First-principles data

crystal; space group; system; method; computed band gap [eV]
SrAu4ZnIn; -; (100) film, about 7 Å thick, with Cu for the outermost Au; HSE06 hybrid DFT; 0.00
ZrTaPtGe2; Cm; -; vdW-DF3-opt2; 0.00
tetragonal NbTiTe; P4/nmm; -; HSE06+D3(BJ); 0.00
monoclinic KHCl₂; C2/m; -; HSE06 hybrid DFT; 6.59
orthorhombic Li₃ClI₂(100); Imm2; film thickness 8.6 Å; HSE06 hybrid DFT; 5.51
rhombohedral MnGeTe₃; R3̄; -; HSE12; 0.00
cubic BiInAg; F4̄3m; -; HSE06 hybrid DFT; 0.00
rhombohedral Sn₂Ge₃Se₂Te₃; R3m; -; HISS; 0.44